| crystal | symmetry | method | remark | mixing enthalpy with respect to I-4m2 In2GaPSb2 and I-4m2 Al2GaPSb2 [meV per atom] |
|---|---|---|---|---|
| AlIn3Ga2P2Sb4 | C2, monoclinic | PBE0 | doubtful: it includes the strain energy of another functional's geometry | 0.033 |
| Al3InGa2P2Sb4 | C2, monoclinic | r²SCAN+rVV10 | doubtful: it includes the strain energy of another functional's geometry | -0.014 |